hexagonal cobalt metal (Co) in P63/mmc, [-12-10] step (for a miscut toward (0001)) on the (10-11) surface, unreconstructed, terrace ending in a close pair of planes, one layer high, from the vicinal (10-12) surface with terraces 5.5 Å wide, lowest-energy edge termination in PBEsol, whose least coordinated atom is Co with 7 neighbours, for the Co atom with 11 neighbours within 2.92 Å by GGA-PBEsol → z − z_bulk (z along the outward normal of the vicinal surface) 0.05 Å, mean bond strain with respect to the bulk crystal -0.3 %, centroid of the occupied d-projected DOS with respect to EF -2.12 eV, atomic magnetic moment 1.54 μ_B
cubic wolfram (W) in Im-3m, kink in the [1-11]-oriented step on the (110) surface, unreconstructed, from the vicinal (15 10 -3) surface with kinks 10.0 Å apart and terraces 8.8 Å wide, mean over the W atoms with 12 neighbours within 3.28 Å by GGA-PBEsol → z − z_bulk (z along the outward normal of the vicinal surface) 0.04 Å, mean bond strain with respect to the bulk crystal -0.3 %, centroid of the occupied d-projected DOS with respect to EF -2.66 eV